First-principles data

Task: estimate the PBEsol+D3(BJ) result for Lu4Te3S3 [Pm] (remark: doubtful: it includes the strain energy of another functional's geometry).
Answer: energy of mixing from Lu2Te3 and Lu2S3 in the P21/m structure 27.15 meV/atom